Computed values

HgSnS2 (space group P3m1, trigonal), Bi(S) (site 1 of 2), sublattice concentration 1/18 | optB86b-vdW (remark: doubtful) | total magnetization of the cell: 0.480 Bohr magnetons | largest on-site spin moment: 0.133 Bohr magnetons
W2Mo3Se10 (space group Cm), sheet, 1 layer | LDA | theoretical Eg: 1.48 eV; vs lab value: bulk Mo0.6W0.4Se2 (alloy, P63/mmc): smallest direct gap = 1.55 eV (single crystal, 300 K, A exciton transition energy, exciton binding not added, piezoreflectance)
Al4Ag5 (space group I4/mmm, tetragonal), (110) surface plane, 12.3 Å thick film | r²SCAN | average nearest-neighbor distance: 2.766 Å | film thickness measured between the outermost atomic centers: 10.30 Å | minimum atomic pair distance r_min: 2.746 Å
YCaS2 (space group P4/mmm, tetragonal), (110) surface plane, 11.0 Å thick film | GGA-PBEsol | surface energy σ: 0.61 J/m2